DFT results

* O4SiTi in I41md, no. 109: rigid-ion Morse (force field) (remark: doubtful: the cell and its end members may not have kept one structure) energy of mixing from TiO2 and SiO2 in the P42/mnm structure 55.86 meV/atom
* O8SiTi3 in Immm, no. 71: MACE-MPA-0+D3(BJ) (machine-learned potential) energy of mixing from TiO2 and SiO2 in the P42/mnm structure 31.54 meV/atom
* O8Si3Ti in Immm, no. 71: MACE-MPA-0+D3(BJ) (machine-learned potential) energy of mixing from TiO2 and SiO2 in the P42/mnm structure 43.09 meV/atom